DFT results

| compound | system | theory | remark | result |
|---|---|---|---|---|
| WSSe-on-MoSe2 heterobilayer in AbA BaB registry (S-W-Se with S at the interface) | stacking listed bottom to top, anions in uppercase, layers strained to a common in-plane lattice constant | optB86b-vdW | not checked against measurements | energy of the valence band top measured from the vacuum level above -4.721 eV; E_CBM w.r.t. the vacuum above the top surface -3.606 eV |
| bilayer of α-In2Se3-type Ga2Se3 (fourfold side up) on α-In2Se3-type Ga2Se3 (fourfold side down) in AbBcA BcAaB stacking | stacking order: bottom → top, anions: uppercase | r²SCAN+rVV10 | not checked against measurements | valence band edge position E_V relative to E_vac above the slab (at 0.32 of the path from Γ to M) -5.063 eV; contribution of layer 1 from the bottom to the valence band maximum 50 %; contribution of layer 2 from the bottom to the valence band maximum 50 %; vacuum-aligned CBM at the Gamma point (top-side vacuum reference) -3.749 eV; share of the CBM partial charge density in layer 1 from the bottom 50 %; share of the CBM partial charge density in layer 2 from the bottom 50 % |
| AbBcA BaCcB-stacked α-In2Se3 bilayer with the fourfold-coordinated sides facing outward | ε_xx = ε_yy = -2%, atomic planes listed from the bottom, A/B/C for anions and a/b/c for cations | HSE06 on r²SCAN+rVV10 geometries | not checked against measurements; a layer's own planes slip at some shifts, so it may keep its form only by symmetry | valence band edge position E_V relative to E_vac above the slab (at 0.26 of the path from Γ to M) -5.334 eV; contribution of layer 1 from the bottom to the valence band maximum 54 %; contribution of layer 2 from the bottom to the valence band maximum 46 %; vacuum-aligned CBM at the Gamma point (top-side vacuum reference) -3.917 eV; share of the CBM partial charge density in layer 1 from the bottom 49 %; share of the CBM partial charge density in layer 2 from the bottom 51 % |
| a 5-layer stack of WS2 in AbA BcB CaC AbA CaC stacking | sites lettered from the bottom, anions in capitals | r²SCAN+rVV10 | not checked against measurements | valence-band maximum (VBM) at Γ vs. vacuum above the slab -5.314 eV; contribution of layer 1 from the bottom to the valence band maximum 2 %; contribution of layer 2 from the bottom to the valence band maximum 13 %; contribution of layer 3 from the bottom to the valence band maximum 36 %; contribution of layer 4 from the bottom to the valence band maximum 40 %; contribution of layer 5 from the bottom to the valence band maximum 10 % |
| 3L MoSe2 (AbA/BcB/CbC) | stacking order: bottom → top, anions: uppercase | optB86b-vdW | not checked against measurements | energy of the valence band top measured from the vacuum level above -5.249 eV; E_CBM w.r.t. the vacuum above the top surface -4.217 eV |
| parallel bilayer of boron phosphide on WS2 in AbA Bc stacking | stacking listed bottom to top, anions in uppercase, layers strained to a common in-plane lattice constant | DFT (LDA) | not checked against measurements | energy of the valence band top measured from the vacuum level above -5.319 eV; E_CBM w.r.t. the vacuum above the top surface -4.592 eV |
| R-type H-MoTe2 homobilayer with AbA BcB registry | ε_xx = ε_yy = +4%, atomic planes listed from the bottom, A/B/C for anions and a/b/c for cations | optB86b-vdW | not checked against measurements | energy of the valence band top measured from the vacuum level above -4.792 eV; E_CBM w.r.t. the vacuum above the top surface -4.442 eV |
| bilayer of GaSe-type In2SSe (S-In-In-Se from the bottom) on InSe in AbbA CaaC stacking | stacking listed bottom to top, anions in uppercase, layers strained to a common in-plane lattice constant | optB86b-vdW | not checked against measurements | energy of the valence band top measured from the vacuum level above -5.808 eV; E_CBM w.r.t. the vacuum above the top surface -4.732 eV |